Simulation summary

Calculations on MgMnCr4Se8 (magnesium manganese chromium selenide) (F-43m) with DFT (r2SCAN) yield a pressure derivative of the band gap of 14.1 meV/GPa, a calculated ∂E_g/∂(ln V) of -1.03 eV, a calculated direct band gap deformation potential ∂E_g,dir/∂ln V of -1.32 eV, a volume dependence of the magnetic moment, ∂ln m/∂ln V of 0.35 and a bulk modulus under hydrostatic loading of 73.2 GPa.

With DFT (r2SCAN), we obtain for intermetallic PdAu2Bi (P4/mmm) an atomic volume of 19.7 Å^3/atom.